Calculated properties

With r2SCAN, we obtain for ordered Zr0.5Ti0.5Ga (space group P4/mmm) a distance between the nearest titanium and gallium atoms of 2.89 Å and a distance between the nearest zirconium and gallium atoms of 2.89 Å. With r2SCAN+rVV10, we obtain for RbTaBr6 (space group F-43m) a formation energy relative to the convex hull of 27 meV per atom, a cohesive energy Ec of 3.56 eV/atom, a volumetric mass density of 4.38 g cm⁻³ and a spin-orbit-corrected formation energy per atom of -1.304 eV/atom. Calculations on C8H16N4S2 (space group C2/c) with r2SCAN+SOC yield a spin splitting ΔEVB of 0.00 meV, a linear spin-splitting coefficient for holes of 0.00 eV Å, a conduction-band spin splitting Δc of 0.00 meV and a conduction band spin splitting parameter αc of 0.00 eV Å. Calculations on MgAg2Ga2 (space group R-3m) with r2SCAN yield an average net Bader charge per Mg atom of 1.58 e, an average net Bader charge per Ag atom of -0.42 e and an average net Bader charge per Ga atom of -0.37 e. With r2SCAN, we obtain for Sr2NiSn6 (space group P-3m1) a distance between the nearest nickel and tin atoms of 2.63 Å and a distance between the nearest strontium and tin atoms of 3.45 Å. With r2SCAN, we obtain for ThSn2 (space group Cmcm) a reflectance at 450 nm of 49 %, a reflectance at 550 nm of 52 %, a reflectance at 633 nm of 55 % and a reflectance at 650 nm of 55 %. Calculations on Sc12Os3Br16 (space group P-1) with r2SCAN+rVV10 yield a formation energy relative to the convex hull of 32 meV per atom, a cohesive energy Ec of 4.74 eV/atom, a volumetric mass density of 4.60 g cm⁻³ and a spin-orbit-corrected formation energy per atom of -1.513 eV/atom. With r2SCAN, we obtain for Hf2In4Ga (space group P4/mbm) a free-carrier plasma energy without interband screening of 3.40 eV, a minimum unscreened plasma energy over polarizations of 2.26 eV, an energy of the lowest-lying plasmon of 13.60 eV, a solar absorptance αs (opaque) of 41 %, a visible transmittance T_vis at a film thickness of 10 nm of 20 % and an energy width ΔE of the hyperbolic window of 0.00 eV. Calculations on Ba2ZnGa2 (space group C2/m) with r2SCAN yield a DOS at the Fermi level of 0.69 per eV per atom. Calculations on Sc2MoMn5B2 (space group P4/mbm) with r2SCAN yield a cell volume per atom of 13 Å^3/atom. With r2SCAN+rVV10, we obtain for C19H20O4 (space group P1) a single-crystal elastic constant C44 of 11.0 GPa, a single-crystal elastic constant C55 of 5.0 GPa, a single-crystal elastic constant C66 of 3.1 GPa, a single-crystal elastic constant C14 of -0.1 GPa, a single-crystal elastic constant C15 of 0.6 GPa and a single-crystal elastic constant C16 of 1.9 GPa. Calculations on CsKCeBr6 (space group P-31c) with r2SCAN+rVV10 yield a computed direct band gap of 1.50 eV. With r2SCAN, we obtain for Mg15Zr (space group P-6m2) a color coordinate L* of 91, a CIE 1976 a* coordinate of 2, a CIELAB yellow-blue coordinate b* of -1 and a CIE 1976 a,b chroma of 3. Calculations on ordered ZnI1.5Br0.5 (space group Pmm2) with r2SCAN+rVV10 shifted to the HSE06 gap yield an energy at which direct absorption first reaches 1 per micrometre of 3.53 eV, a computed optical absorption onset relative to Eg of 0.23 eV, an energy at which direct absorption first reaches 10 per micrometre of 4.64 eV, an α_dir(589 nm) of 0.00 per μm and an ideal solar cell efficiency for a 0.5 μm thick absorber with direct absorption only of 1.2 %. Calculations on Mg30ZnNiO32 (space group P4/mmm) with r2SCAN+U yield a ΔHf of -2.9 eV/atom. With r2SCAN, we obtain for Mg5Sb4 (space group Cmce) a volume-normalised absorption cross-section of a small spherical particle in water over 400–700 nm of 8.3 μm²/μm³ and a volume-normalised absorption cross-section of a small spherical particle in water over 700–1350 nm of 3.0 μm²/μm³. With r2SCAN+rVV10, we obtain for Y2AgAuSe4 (space group P-6m2) an Ag 4d orbital occupancy per atom of 9.8, an occupied Ag 4d band centre relative to the VBM of -3.37 eV, an Y 4d orbital occupancy per atom of 1.7, an Au 5d orbital occupancy per atom of 9.6, an occupied Au 5d band centre relative to the VBM of -2.40 eV and a Se 4p orbital occupancy per atom of 4.8. With r2SCAN+U, we obtain for NiPdTeO6 (space group P4_2nm) a formation energy relative to the convex hull of 0.0 meV per atom, a volumetric mass density of 6.69 g cm⁻³ and a spin-orbit-corrected formation energy per atom of -1.005 eV/atom. Calculations on Mg5Pd4Pt (space group P4/mmm) with r2SCAN (remark: elastically unstable) yield a single-crystal elastic constant C11 of 111 GPa, a single-crystal elastic constant C12 of 128 GPa, a single-crystal elastic constant C13 of 85.5 GPa, a single-crystal elastic constant C33 of 166 GPa, a single-crystal elastic constant C44 of 61.0 GPa and a single-crystal elastic constant C66 of 73.4 GPa. With r2SCAN, we obtain for Pd9AuZn2 (space group P4/mmm) a volume-normalised absorption cross-section of a small spherical particle in water over 400–700 nm of 19 μm²/μm³ and a volume-normalised absorption cross-section of a small spherical particle in water over 700–1350 nm of 3.9 μm²/μm³. Calculations on Y5IrIn4 (space group P4/mmm) with r2SCAN yield an In 5p orbital occupancy per atom of 2.3 and an In 5p-band center vs. EF (occupied states) of -2.20 eV. With r2SCAN, we obtain for MgZrZn3 (space group Cmcm) a single-crystal elastic constant C11 of 109 GPa, a single-crystal elastic constant C12 of 76.0 GPa, a single-crystal elastic constant C13 of 49.8 GPa, a single-crystal elastic constant C22 of 149 GPa, a single-crystal elastic constant C23 of 39.6 GPa and a single-crystal elastic constant C33 of 195 GPa. With r2SCAN, we obtain for VFeZn (space group P3m1) an average volume of vanadium atoms by Bader partitioning of 11.3 Å^3, an average volume of iron atoms by Bader partitioning of 13.5 Å^3 and an average volume of zinc atoms by Bader partitioning of 13.3 Å^3. With r2SCAN, we obtain for AgTiF5 (space group Immm) an average volume of silver atoms by Bader partitioning of 20.2 Å^3, an average volume of titanium atoms by Bader partitioning of 6.6 Å^3 and an average volume of fluorine atoms by Bader partitioning of 15.7 Å^3.